Crystal; Symmetry; Case; Functional; Remark; Result
Pb3GeSn2; Cm; -; LDA; -; volume 33.0 Å³ per atom
ZnO; -; -; BLYP; -; energy relative to the P42/mnm structure -16.74 meV/atom
Ga2InLuO6; P-3m1; on the lattice of ScInGa2O6; PBEsol; -; "mean distance to the nearest neighbour 1.973 Å; mean distance from the Lu site to its 6 nearest neighbours 2.171 Å"
Hg3SeTe2; I-4m2; -; PBEsol; -; formation energy -0.16 eV per atom
Mo3WS8; P-6m2; -0.8% biaxial strain in the (0001) plane; rVV10; -; strain normal to the (0001) plane 0.375 %
Zn2MgO3; C2/m; C2/m order with 50% unlike pairs; PBEsol; -; "lattice constant a 15.61 Å; lattice constant b 3.009 Å; lattice constant c 5.203 Å; density 5.854 g/cm³; mean distance to the nearest neighbour 2.117 Å; β of the conventional cell 109.4 °"
Co3Cu5; P-6m2; -; SevenNet-l3i5 (machine-learned potential); -; "shear modulus (Hill average) 37.38 GPa; Young's modulus (Hill average) 104.2 GPa; elastic constant C11 227.7 GPa; elastic constant C12 169.3 GPa; elastic constant C13 87.91 GPa; elastic constant C33 333.4 GPa"
CoC2N2S2; -; sheet, +6% uniaxial strain in its plane, at right angles to a shortest lattice vector; r2SCAN; doubtful; electron affinity 5.17 eV